r²SCAN with HSE06 band edges run on Zr₂Ga contact on AlGaN₂ (000-1) (remark: this method failed its lab check) finished: barrier height ΦBn = 1.78 eV, barrier height ΦBp = 2.40 eV
r²SCAN+rVV10 with HSE06 band edges run on P4/mmm SrNb₄O₆ (001) contact to I4/mmm Sr₂ZnN₂ (001) (remark: this method failed a lab check: a barrier's change between two metals on one substrate) finished: barrier height ΦBn = 0.18 eV, barrier height ΦBp = 1.44 eV